Calculated properties

Sc diffusing by the vacancy mechanism in RuAl [No. 221] (Sc_Ru + V_Ru start, lowest-energy pair with Sc on the Al site, rich limits from the elemental phases or spontaneous vacancy formation, competing phases ignored) was studied in optB86b-vdW on r2SCAN geometries (remark: the same calculation in r2SCAN missed its lab check; an upper bound; diffusion in real samples may be far faster), where its Q with thermal equilibrium vacancies (Ru-rich limit) equals 3.71 eV and its Q with thermal equilibrium vacancies (Al-rich limit) equals 2.45 eV.

Bi diffusing by the vacancy mechanism in ZrN [No. 225] (substitutional on the N site, paired with a N vacancy, chemical potentials limited by the elemental phases or spontaneous vacancy formation, competing compounds neglected) was studied in DFT-r2SCAN (remark: this method missed its lab check; diffusion in real samples may be far faster), where its Q with thermal equilibrium vacancies (Zr-rich limit) equals 2.80 eV and its Q with thermal equilibrium vacancies (N-rich limit) equals 5.01 eV.